Computed values

formula & space group & case & method & a-axis ρ₀λ figure of merit in the constant-mean-free-path approximation [×10⁻¹⁶ Ω m²] & ρ₀λ product along c (constant mean free path approximation) [×10⁻¹⁶ Ω m²] & product of bulk resistivity and electron mean free path ρ$_{0λ}$ (constant λ, conductivity averaged over directions) [×10⁻¹⁶ Ω m²] \\
\hline
Lu$_5$Pt$_3$ & P6$_3$/mcm, hexagonal & relaxed using the r2SCAN functional & r2SCAN + spin-orbit coupling & 27.6 & 15.8 & 22.1 \\